DFT results

Formula & Symmetry & Method & Remark & ΔH$_{mix}$ relative to GeSi$_{7}$ (Pm) and SnSi$_{7}$ (Pm) [meV/atom] \\
\hline
monoclinic Ge1 Si14 Sn1 & #8 & TPSS & doubtful: it includes the strain energy of another functional's geometry & 3.610 \\